Crystal  Space group  System  Theory  Mean outward shift of the defect site's first shell of neighbours [Å]  Largest shift of a host atom [Å]
BaAg2TiS4  I222  neutral Ti-on-Ag antisite, 32-atom cell  DFT (r2SCAN)  -0.163  1.042
In3GaO6  R3  neutral In vacancy (site 1 of 3), 40-atom cell  DFT (PBE)  0.163  0.212